First-principles data

r²SCAN gives ThNi4Si (space group Cmmm) a heat of formation of -0.60 eV atom⁻¹.

r2SCAN+rVV10 predicts that CsN4Nb3O2 (space group No. 71) has a heat of formation of -1.64 eV atom⁻¹.

PBE+U predicts that FeLi3O5Si (space group No. 1) has a heat of formation of -2.33 eV atom⁻¹.

r2SCAN+rVV10 predicts that Cl6NaU2 (space group No. 147) has a heat of formation of -2.12 eV atom⁻¹.

r²SCAN gives Ni2Si3U (space group No. 139) a heat of formation of -0.56 eV atom⁻¹.

r²SCAN predicts that CoHf2Os (space group No. 225) has a heat of formation of -0.60 eV atom⁻¹.

r²SCAN gives MoNb2 (space group No. 139) (NSP calculation) a heat of formation of -0.10 eV atom⁻¹.

r2SCAN+rVV10 predicts that BiCsMg (space group No. 129) has a heat of formation of -0.64 eV atom⁻¹.

r²SCAN predicts that BCeRh2Ru (space group No. 123) has a heat of formation of -0.66 eV atom⁻¹.

r2SCAN+rVV10 predicts that KLiNiSe2 (space group No. 119) has a heat of formation of -0.94 eV atom⁻¹.

r²SCAN gives Be4MnZr (space group No. 216) a heat of formation of -0.17 eV atom⁻¹.

r²SCAN predicts that HfOSe (space group No. 129) has a heat of formation of -2.62 eV atom⁻¹.

PBE predicts that Si2TeTl (space group No. 164) has a heat of formation of 0.04 eV atom⁻¹.

PBE0 gives F7K3Mg2 (space group No. 139) a heat of formation of -3.33 eV atom⁻¹.

HSE06 predicts that CsVBr3 (space group P63/mmc) has a heat of formation of -1.77 eV atom⁻¹.

r2SCAN+rVV10 gives B2P3 (space group No. 36) a heat of formation of -0.37 eV atom⁻¹.